WC gives Co2PdPtCu4 in P4mm (+1.5% biaxial strain in the (001) plane) a magnetic moment of 0.51 μB/atom.

r²SCAN+rVV10 predicts that tetragonal PbVO₃ (+1.6% biaxial strain in the (110) plane) has a magnetic moment of 0.20 μB/atom.

PBEsol predicts that ErGa₂ in P6/mmm (+1% biaxial strain in the (10-10) plane, other dimensions held) has a magnetic moment of 0.83 μB/atom.

PBE+D3(BJ) gives SbVSe₄ in P6₃/mmc a magnetic moment of 0.18 μB/atom.

PBEsol gives La₂FeAlO₆ in R3̄ (+1.2% uniaxial strain along [1-100]) (remark: doubtful: the cells may be in different spin or electronic states, so their differences needn't come from the stated change) a magnetic moment of 0.50 μB/atom.

LDA gives VSnS₄ in P2/m (+3% biaxial strain in the (100) plane) a magnetic moment of 0.12 μB/atom.

r²SCAN predicts that Mn₄Ti₂O₉F₂ in C2/m has a magnetic moment of 0.94 μB/atom.

PBEsol gives Fe5Ni in Cmmm (at 7.5 GPa) a magnetic moment of 2.07 μB/atom.

PBE gives TiVS₄ in P3̄m1 (on the lattice of TiSnS4) a magnetic moment of 0.17 μB/atom.

LDA gives NiGa2S4 in C2/m a magnetic moment of 0.00 μB/atom.

PBEsol gives scheelite-type samarium arsenate (-3.6% uniaxial strain along [100]) a magnetic moment of 0.83 μB/atom.

r²SCAN gives MnFe₂Pt₄Ni₅ in P4mm (+3% uniaxial strain along [001]) a magnetic moment of 1.30 μB/atom.

LDA gives CdMnS₂ in Cm (-0.8% uniaxial strain along [010]) a magnetic moment of 0.00 μB/atom.

PBEsol gives CoPd₃Ni₂ in Amm2 a magnetic moment of 0.74 μB/atom.

r²SCAN+rVV10 predicts that SbFeO3 in R3m (+0.75% uniaxial strain along [0001]) has a magnetic moment of 0.00 μB/atom.

PBE+U predicts that FeVO2F4 in P31 has a magnetic moment of 0.21 μB/atom.